Computed values

amorphous SiO2 with 4.1 OH per nm², band of the Si-O stretch of OH bonded to Si (mixed with the bend of OH bonded to Si; Si-O stretch of O bonded to Hf and Si; the higher in wavenumber of 2 such; 2 modes per cell) at the reacting site before the step O-H* + (O)2Hf(C5H5)(NMe2)* → (O)3Hf(C5H5)* + HNMe2 (earlier: HfCp(NMe2)3 binds at O-H and loses NMe2 as HNMe2, then the grafted group loses NMe2 as HNMe2 to another O-H), 1.5 nm² cell by r2SCAN+rVV10 (remark: such values missed their lab check in r2SCAN+rVV10; one small patch, and a learned potential made the glass) → harmonic wavenumber (intensity-weighted mean) 982 cm-1